DFT results

According to harmonic transition-state theory on RPBE//rev-vdW-DF2, cyclo[CCH(O)CH2CH2CCHCH2CH2]* → cyclo[CCH(O)CH2CH2CCHCH2CH]* + H* on Ir(111) has a log10 of the forward rate constant in s⁻¹ (200 °C) of 11.4, a log10 of the forward rate constant in s⁻¹ (300 °C) of 11.7, a log10 of the forward rate constant in s⁻¹ (400 °C) of 11.9 and a log10 of the backward rate constant in s⁻¹ (300 °C, per site at unit coverages) of 6.0.

According to harmonic transition-state theory on r2SCAN+rVV10//rev-vdW-DF2, dissociation of adsorbed HCl into Cl* and H* on Mo(321) at a Cl precoverage of 9.0 nm⁻² (periodic surface cell of 1.11 square nanometres) (remark: the same calculation in rev-vdW-DF2 missed its lab check on clean surfaces' barriers; the layer rearranges into a higher form than its reference, and a lower one may exist; the saddle is mainly another motion than the bond's breaking) has a log10 of the forward rate constant in s⁻¹ (200 °C) of 6.7, a log10 of the forward rate constant in s⁻¹ (300 °C) of 7.7, a log10 of the forward rate constant in s⁻¹ (400 °C) of 8.4, a log10 of the backward rate constant in s⁻¹ (300 °C, per site at unit coverages) of -2.9 and a log10 of the reaction probability per collision from the gas (300 °C, if the layer doesn't block it) of -4.5.